First-principles data

WTaS2Te2 (#187), Nb substitutional on Ta (NbTa), with 11.1% niobium | rev-vdW-DF2 (remark: doubtful: the cells may differ in a second way, such as a distortion that only some of them made, so their differences needn't come from the stated change) | mean density of states in a window of roughly ±0.4 eV centred on E_F 0.618 states/eV per atom
CdTlF2Br (#99) | r2SCAN+rVV10 (remark: doubtful) | electron effective mass m* 0.75 mₑ
In2MnZr6 (#189), neutral Mn-on-In antisite (MnIn), 27 atoms/cell | HSE12s | mean density of states in a window of roughly ±0.4 eV centred on E_F 0.974 states/eV per atom
GaRhLa (#129), (100) slab, film thickness 8.6 Å | HSE12s (remark: doubtful: it includes the strain energy of another functional's geometry) | surface energy 1.05 J/m2
Hf8C3N3 (#2) | DFT (r2SCAN) | mean density of states in a window of roughly ±0.4 eV centred on E_F 0.428 states/eV per atom
CoIn2, (101) film, about 8 Å thick, with Fe for the outermost Co | hybrid DFT (HSE06) (remark: doubtful: the cells may be in different spin or electronic states, so their differences needn't come from the stated change) | workfunction 4.16 eV
CdZnCa2As2 (#10) | hybrid DFT (HSE06) | V/N 24.6 A^3/atom
Sr2SeH2 (C2/m) | BEEF-vdW (remark: doubtful) | harmonic mean of the directional hole effective masses 0.975 mₑ
Y4SiGeTe2 (P2/m), As substituting for Te (site 1 of 2), 1 in 8 | DFT (LDA) | mean density of states in a window of roughly ±0.4 eV centred on E_F 0.356 states/eV per atom
TiSi2-type Al2Ru | MS0 | theoretical energy gap between occupied and unoccupied states 0.195 eV
Sn2In2Ag5 (#2) | DFT-PBEsol | mean density of states in a window of roughly ±0.2 eV centred on E_F 0.274 states/eV per atom
reidite (ZrSiO4) (#88), Ga substitutional on Si (GaSi), 1 of 10 replaced | DFT-PBEsol (remark: doubtful: the moment doesn't fit the electron count, so bands are partly filled on this k-mesh) | total spin magnetic moment of the cell 0.861 Bohr magnetons | largest atomic spin magnetic moment 0.057 Bohr magnetons
SrS3, (100) film, about 13 Å thick, with Te for the outermost S | sX-LDA | CBM depth below vacuum 4.03 eV
PtRuMoTa (#47) | HISS | mean density of states in a window of roughly ±0.4 eV centred on E_F 0.508 states/eV per atom
HfTiSnS6 (Cm) | rVV10 | V/N 22.3 A^3/atom
CeCu2In (Fm-3m), neutral Cu-on-Ce antisite, 32-atom cell | DFT (r2SCAN) (remark: doubtful) | total spin magnetic moment of the cell 5.96 Bohr magnetons
AgCu2BiF8 (I-4), neutral Ag-on-Cu antisite (site 2 of 2), 24-atom cell, from the pure elements | DFT-PBEsol | ΔE_f 1.17 eV
Sn2PbSSe2 (#139), (110) slab, film thickness 14.8 Å | sX-LDA | CBM depth below vacuum 3.91 eV
SnAl2La5 (#140) | DFT (r2SCAN) | mean density of states in a window of roughly ±0.4 eV centred on E_F 1.000 states/eV per atom
TaHfVC3 (#156), neutral Hf vacancy defect (Va(Hf)), 24 atoms/cell | rSCAN | mean density of states in a window of roughly ±0.4 eV centred on E_F 0.329 states/eV per atom
ZrS2Br2 (#2), atomically thin sheet, 2 layers thick | HISS | theoretical E_gap 2.81 eV
SnCrO2 (#166) | MS-PBEl | mean density of states in a window of roughly ±0.4 eV centred on E_F 0.119 states/eV per atom | degree of spin polarisation around E_F 0.33 % | largest atomic spin magnetic moment 2.898 Bohr magnetons
Cd3BeO4 (#31), Bi substitutional on Cd (BiCd) (site 2 of 2), 1 of 12 replaced | hybrid DFT (HSE06) | theoretical largest eigenvalue gap in the neighborhood of the Fermi level 1.742 eV | theoretical energy gap between occupied and unoccupied states 0.000 eV
SnCdCu2STe3 (#8), P substitutional on Te (PTe) (site 2 of 2), 1 of 12 replaced | hybrid DFT (HSE06) | theoretical largest eigenvalue gap in the neighborhood of the Fermi level 0.716 eV | theoretical energy gap between occupied and unoccupied states 0.000 eV